| formula | symmetry | case | theory | remark | result |
|---|---|---|---|---|---|
| 3C-SiC | F-43m | Te replacing C (TeC), N_defect = 1e20 cm^-3, charge state +2, free-carrier scattering omitted | HSE06 (partly with r2SCAN force constants) + T-matrix and Boltzmann transport | the same calculation in r2SCAN missed its lab check on dopants that give free carriers | mean inverse phonon lifetime at 2 THz from the defect mass difference alone 1.5 ns⁻¹; mean inverse phonon lifetime at 3 THz from the defect mass difference alone 13 ns⁻¹; mean inverse phonon lifetime at 4 THz from the defect mass difference alone 110 ns⁻¹; mean inverse phonon lifetime at 6 THz from the defect mass difference alone 260 ns⁻¹; mean inverse phonon lifetime at 8 THz from the defect mass difference alone 80 ns⁻¹; mean inverse phonon lifetime at 12 THz from the defect mass difference alone 73 ns⁻¹ |
| ZnInGaO4 | R3m | Hf on Ga's site, ordered model, charge +1, no free-carrier scattering, 1e20 defects/cm³ | r2SCAN + T-matrix and Boltzmann transport | this method missed its lab check on dopants that give free carriers; the real, disordered material conducts heat much less well | mean inverse phonon lifetime at 0.5 THz from the defect mass difference alone 0.014 ns⁻¹; mean inverse phonon lifetime at 1 THz from the defect mass difference alone 0.25 ns⁻¹; mean inverse phonon lifetime at 1.5 THz from the defect mass difference alone 1.6 ns⁻¹; mean inverse phonon lifetime at 2 THz from the defect mass difference alone 6.3 ns⁻¹; mean inverse phonon lifetime at 3 THz from the defect mass difference alone 14 ns⁻¹; mean inverse phonon lifetime at 4 THz from the defect mass difference alone 45 ns⁻¹ |